First-principles data

Crystal	Space group	Case	Method	min. optical phonon freq. at Γ (imag. as negative) [cm-1]
RhPt2Sn2 intermetallic	P-3m1, trigonal	using the RhPt2Ga2 cell parameters	GGA-PBEsol	90.84
lead selenide PbSe2	I4/mcm, tetragonal	+1.5% axial strain along [100] at fixed cross-section	PET-OMAD-S (machine-learned potential)	-52.40